Computed values

crystal & case & method & remark & result \\
\hline
gaseous NiHF & name: fluorohydridonickel & binary-encounter-Bethe (BEB) theory on G0W0 levels//ωB97X-D3(BJ) & not checked against measurements & total electron ionization cross section at 12 eV 0.0131 Å²; total electron ionization cross section at 15 eV 0.404 Å²; total electron ionization cross section at 20 eV 1.38 Å²; total electron ionization cross section at 30 eV 2.80 Å²; total electron ionization cross section at 50 eV 4.20 Å²; total electron ionization cross section at 70 eV 4.76 Å² \\
gaseous NbF4(NHMe) & name: tetrafluoro(methylamido)niobium & binary-encounter-Bethe (BEB) theory on G0W0 levels//ωB97X-D3(BJ) & not checked against measurements & total electron ionization cross section at 12 eV 0.121 Å²; total electron ionization cross section at 15 eV 0.519 Å²; total electron ionization cross section at 20 eV 2.90 Å²; total electron ionization cross section at 30 eV 7.18 Å²; total electron ionization cross section at 50 eV 11.5 Å²; total electron ionization cross section at 70 eV 13.2 Å² \\
gaseous SnCl3(dmae) & name: trichloro(2-dimethylaminoethoxo)tin & binary-encounter-Bethe (BEB) theory on Hartree-Fock orbitals with an ωB97M-V threshold & not checked against measurements & total electron ionization cross section at 12 eV 0.252 Å² \\
gaseous GeCl3(OSiMe3) & name: trichloro(trimethylsiloxy)germane & binary-encounter-Bethe (BEB) theory on G0W0 levels//ωB97X-D3(BJ) & not checked against measurements & total electron ionization cross section at 12 eV 0.208 Å²; total electron ionization cross section at 15 eV 2.80 Å²; total electron ionization cross section at 20 eV 9.32 Å²; total electron ionization cross section at 30 eV 18.3 Å²; total electron ionization cross section at 50 eV 25.5 Å²; total electron ionization cross section at 70 eV 26.8 Å² \\
gaseous BMe2(OH) & name: hydroxydimethylborane & binary-encounter-Bethe (BEB) theory on G0W0 levels//ωB97X-D3(BJ) & not checked against measurements & total electron ionization cross section at 12 eV 0.0717 Å²; total electron ionization cross section at 15 eV 0.784 Å²; total electron ionization cross section at 20 eV 3.08 Å²; total electron ionization cross section at 30 eV 6.48 Å²; total electron ionization cross section at 50 eV 9.37 Å²; total electron ionization cross section at 70 eV 10.1 Å² \\
gaseous AlF3(PMe3) & name: trifluoro(trimethylphosphine)aluminium & binary-encounter-Bethe (BEB) theory on G0W0 levels//ωB97X-D3(BJ) & not checked against measurements & total electron ionization cross section at 12 eV 0.0951 Å²; total electron ionization cross section at 15 eV 0.773 Å²; total electron ionization cross section at 20 eV 4.36 Å²; total electron ionization cross section at 30 eV 10.3 Å²; total electron ionization cross section at 50 eV 15.8 Å²; total electron ionization cross section at 70 eV 17.4 Å² \\
gaseous ScCl3(NHMe2) & name: trichloro(dimethylamine)scandium & binary-encounter-Bethe (BEB) theory on G0W0 levels//ωB97X-D3(BJ) & not checked against measurements & total electron ionization cross section at 12 eV 0.358 Å²; total electron ionization cross section at 15 eV 3.35 Å²; total electron ionization cross section at 20 eV 8.51 Å²; total electron ionization cross section at 30 eV 15.6 Å²; total electron ionization cross section at 50 eV 21.2 Å²; total electron ionization cross section at 70 eV 22.2 Å² \\
gaseous SnCl4(PH3) & name: tetrachloro(phosphine)tin & binary-encounter-Bethe (BEB) theory on G0W0 levels//ωB97X-D3(BJ) & not checked against measurements & total electron ionization cross section at 12 eV 0.299 Å²; total electron ionization cross section at 15 eV 3.28 Å²; total electron ionization cross section at 20 eV 8.94 Å²; total electron ionization cross section at 30 eV 16.3 Å²; total electron ionization cross section at 50 eV 21.5 Å²; total electron ionization cross section at 70 eV 22.1 Å² \\
gaseous Nb(O)Me3 & name: trimethyloxoniobium & binary-encounter-Bethe (BEB) theory on G0W0 levels//ωB97X-D3(BJ) & not checked against measurements & total electron ionization cross section at 12 eV 0.557 Å²; total electron ionization cross section at 15 eV 2.41 Å²; total electron ionization cross section at 20 eV 6.33 Å²; total electron ionization cross section at 30 eV 11.6 Å²; total electron ionization cross section at 50 eV 15.7 Å²; total electron ionization cross section at 70 eV 16.6 Å² \\
gaseous ZnMe(OSiH3) & name: methyl(siloxo)zinc & binary-encounter-Bethe (BEB) theory on G0W0 levels//ωB97X-D3(BJ) & not checked against measurements & total electron ionization cross section at 12 eV 0.285 Å²; total electron ionization cross section at 15 eV 1.49 Å²; total electron ionization cross section at 20 eV 4.01 Å²; total electron ionization cross section at 30 eV 7.62 Å²; total electron ionization cross section at 50 eV 10.7 Å²; total electron ionization cross section at 70 eV 11.5 Å² \\
gaseous AlH(OMe)2 & name: hydridodimethoxoaluminium & binary-encounter-Bethe (BEB) theory on G0W0 levels//ωB97X-D3(BJ) & not checked against measurements & total electron ionization cross section at 12 eV 0.279 Å²; total electron ionization cross section at 15 eV 1.43 Å²; total electron ionization cross section at 20 eV 4.17 Å²; total electron ionization cross section at 30 eV 8.25 Å²; total electron ionization cross section at 50 eV 11.8 Å²; total electron ionization cross section at 70 eV 12.6 Å² \\
gaseous InCl2I & name: dichloroiodoindium & binary-encounter-Bethe (BEB) theory on G0W0 levels//ωB97X-D3(BJ) & not checked against measurements & total electron ionization cross section at 12 eV 0.575 Å²; total electron ionization cross section at 15 eV 3.14 Å²; total electron ionization cross section at 20 eV 7.09 Å²; total electron ionization cross section at 30 eV 11.8 Å²; total electron ionization cross section at 50 eV 15.2 Å²; total electron ionization cross section at 70 eV 15.6 Å² \\